First-principles data

Task: estimate the DFT-r2SCAN result for an In atom (bonded to 5 O; to 4 O without the defect; 3.98 Å from the defect) at an O vacancy (charge 0; the missing O was bonded to 1 In and 2 Zn; nearest metals Zn at 1.6 Å, In at 1.8 Å, Zn at 2.1 Å, Zn at 3.8 Å and In at 4.0 Å) in amorphous InGaZnO4 of low density (5.24 g/cm³) (remark: not checked against measurements; a learned potential made the glass; with the core hole its sign may differ).
Answer: initial-state indium 1s core-electron binding energy minus its mean value in the film without defects -0.24 eV and initial-state In 1s core-level shift (CLS) from the same atom's binding energy in the pristine structure -0.23 eV